* D022 TaGa3, +1.2% equibiaxial strain in (001): PBEsol DOS within ~0.2 eV of E_F 0.212 states/eV per atom, strain energy per atom 4.520 meV/atom, mean in-plane stress σ_∥ (positive = tensile) 3.719 GPa